HfZrO4 (Pc), Si on Hf's site next to Si on Hf's site, polar orthorhombic phase, Hf and Zr in alternate (001) planes, charge -1, spin 1/2, about C1 symmetry, nucleus: Hf with 7 O at 2.10 to 2.24 Å, 3.68 Å from the atom with the most spin
functional: DFT-HSE06
remark: hardly checked against measurements for such a metal; this charge is never the stable one; the isotropic part lacks core polarization
¹⁷⁷Hf Fermi contact hyperfine interaction: 13.6 MHz
axial part (A∥ − A_iso)/2 of the ¹⁷⁷Hf hyperfine tensor: -0.35 MHz

SiO2(101) surface in the α-cristobalite phase with a silanol number of 4.9 OH/nm² (single silanols), etch step (*NH)SiF(CH3)2 + HF(g) → *NH2 + SiF2(CH3)2(g) (HF breaking the last Si-N back bond), 1.63 nm² surface cell
functional: HSE06-D3(BJ)//r2SCAN+rVV10 with a ωB97M-V cluster correction
remark: r2SCAN+rVV10 missed its lab check on barriers
reaction barrier measured from the adsorbed initial state: 0.62 eV
saddle-point energy relative to the separated-reactant asymptote: 0.31 eV
backward barrier from the surface-bound products: 1.28 eV

amorphous Ga-Zn-O with Ga:Zn = 2:1, Zn atom (bonded to 4 O at 1.93 to 2.04 Å), defect-free, melt-quenched sample 8
functional: r2SCAN with semicore states
remark: such values missed their lab check; a learned potential made the glass
C_Q (e²qQ/h) of ⁶⁷Zn: -20.7 MHz

hydroxylated monoclinic HfO2(-111) with 2.3 terminal OH, 2.3 bridging OH and 2.3 H2O per nm², reaction O-H* + InMe3 → O-InMe2* + CH4 (first ligand exchange), 1.31 nm² surface cell
functional: transition-state theory on ωB97M-V//r2SCAN+rVV10
remark: r2SCAN+rVV10 missed its lab check on barriers
log10 of the number of barrier crossings per second per free site from the gas at 1 Torr, 200 °C: 3.7
log10 of the number of barrier crossings per second per free site from the gas at 1 Torr, 300 °C: 3.0
log10 of the number of barrier crossings per second per free site from the gas at 1 Torr, 400 °C: 2.6

am-Ga2O3, O atom (bonded to 3 Ga; 2.42 Å from the defect) at an O vacancy with one H 2.9 Å away (charge -1; as H on metal; the missing O was bonded to 3 Ga; the metals nearest to the vacant site are Ga at 1.3 Å, Ga at 1.6 Å, Ga at 2.6 Å, Ga at 3.5 Å and Ga at 3.5 Å)
functional: HSE06 on r2SCAN geometries
remark: such values missed their lab check; a learned potential made the glass; metals trap two of the electrons
¹⁷O C_Q: 6.18 MHz

4H-SiC, boron–magnesium complex (BSi–MgSi), kk configuration on Si sites, total magnetic moment 3 μ_B for q = 0 and 2 μ_B for q = -1, metastable configuration for q = -1
functional: HSE06 + one-dimensional multiphonon theory
remark: the spin is unsure; the carrier changes its orbital on the way; near or past the s-wave limit, so it only shows fast capture; such values missed their lab check badly, and real capture can be far faster
hole trapping cross-section at 300 K, direct multiphonon mechanism, trap charge -1 before capture: 1.6e-14 cm²
hole trapping cross-section at 150 K, direct multiphonon mechanism, trap charge -1 before capture: 2.5e-14 cm²
hole trapping cross-section at 450 K, direct multiphonon mechanism, trap charge -1 before capture: 1.4e-14 cm²
C_p (300 K, direct multiphonon capture, defect charge q = -1 before capture): 1.4e-07 cm³/s
activation energy of the hole capture cross section near 300 K for charge state -1: -0.01 eV

BH3 adsorbed on a Ru(0001) slab already carrying 3.1 Me-amd per nm², 1.59 nm² cell, Me-amd: N,N'-dimethylacetamidinate
functional: optB88-vdW//rev-vdW-DF2
remark: the same calculation in rev-vdW-DF2 missed its lab check on clean surfaces
ΔE_ads (negative for stable adsorption): -2.44 eV

a bilayer of ZrSSe (Se-Zr-S from the bottom) on GaSe in AbbA CbA stacking, sites lettered from the bottom, anions in capitals, strained to a common lattice
functional: rev-vdW-DF2
remark: not checked against measurements; sensitive to the choice of valence shells
relative stacking energy (AbbA BaC set to zero): -19.37 meV per unit cell
interlayer distance between facing atomic planes: 3.053 Å

clean TiN(100), S atom (in OS; bonded to O, and to Ti of the surface) of reacted SOCl2 (split into OS (on Ti) and 2 × Cl (on Ti)), 0.86 nm⁻² coverage
functional: r2SCAN+rVV10
remark: other products may be lower
S–O bond length: 1.64 Å
S–Ti(surf) bond length: 2.41 Å
height above the topmost non-hydrogen atom of the adsorbate-free surface: 2.3 Å

•Si≡O3 defect near the SiO2/Si(110) interface, 4.3 Å into the amorphous SiO2 from interface 2, total charge 0, reaction: Si-H + HCl → Si-Cl + H2
functional: RPBE + transition-state theory with a kT/h prefactor
remark: one path at one site in one model; the reactants have a lower arrangement; not checked against measurements
log10 of the forward rate constant (s⁻¹) from the ZPE-corrected barrier at 125 °C: 2.6
log10 of the forward rate constant (s⁻¹) from the ZPE-corrected barrier at 400 °C: 7.1

the reaction SiHCl3* → SiCl3* + H* on Si-terminated tetragonal WSi2(112) precovered with 8.0 Cl per nm², 1.24 nm² cell
functional: harmonic transition-state theory on r2SCAN+rVV10//rev-vdW-DF2
remark: the same calculation in rev-vdW-DF2 missed its lab check on clean surfaces' barriers; the surface itself rearranges; counts from the reactant's rearranged layer; the top may be too high, as its layer is in a higher form than the reactant's; may include a further rebuilding of the surface; may be too fast, as any rise to the separated fragments isn't counted
log10 of the probability of reaction per impinging gas molecule at 300 °C, provided the layer does not block it: -26.0

otherwise clean Si(001)-(2×1) surface, band of the bend of SiH bonded to two Ge and Si (the higher in wavenumber of 2 such; one mode per cell) at the reacting site after the step SiH2* → SiH* + H* (bridging neighbouring atoms of two dimers in one row (Ge and Ge)), cell area 2.4 nm²
functional: DFT-PBEsol
remark: not checked against measurements; the product may have lower forms; rough, from few k-points
total in-plane IR intensity per cell (both components added): 4.8 km/mol